Calculated properties

Al$_4$InGa$_3$N$_8$ in P$\bar{4}$
functional: HSE06@PBE
calculated bandgap: 3.49 eV